- AlN, Ca substituting for Al: HSE r_min(Ca–N), charge state q = +1 2.15 Å, Ca displacement from the ideal lattice site, charge state +1 0.15 Å, r_min(Ca–N), charge state q = 0 2.16 Å, Ca displacement from the ideal lattice site, charge state 0 0.14 Å, r_min(Ca–N), charge state q = -1 2.17 Å, Ca displacement from the ideal lattice site, charge state -1 0.05 Å